First-principles data

crystal & space group & functional & remark & net magnetic moment μ [μ_B/atom] \\
\hline
Cu$_3$S$_8$ & R-3, #148 & r2SCAN+rVV10 & - & 0.00 \\
Cd$_4$Hg$_2$Au$_2$Pt$_3$ & Cmmm, #65 & r2SCAN & - & 0.00 \\
SnCuBaRbSe$_4$ & I-4, #82 & HSE06 & - & 0.00 \\
covellite copper(II) sulphide & P6$_3$/mmc, #194 & r2SCAN & - & 0.00 \\
Al2Te2S & C2221 & r2SCAN+rVV10 & - & 0.00 \\
GaNi$_3$Sc$_2$ & P6$_3$/mmc, #194 & PBEsol & - & 0.00 \\
CoYSi$_2$ & P6$_3$/mmc, #194 & r2SCAN & - & 0.00 \\
CoNi3Pt2 & P2/m & r2SCAN & - & 0.88 \\
MoYO$_3$ & Pnma, #62 & r2SCAN+U+rVV10 & - & 0.00 \\
MoPb$_{12}$KS$_{14}$ & R-3, #148 & r2SCAN & the magnetic order is undecided & 0.11 \\
MgBaSi & P4/nmm, #129 & PBEsol & - & 0.00 \\
bismuth tellurium iodide & P3m1, #156 & r2SCAN+D4 & - & 0.00 \\